r2SCANh run on pyrite-type RuO2 finished: spin moment of ruthenium = 1.02 Bohr magnetons
rev-vdW-DF2 run on 9R-BaRuO3 (space group R-3m) finished: spin moment of ruthenium = 0.27 Bohr magnetons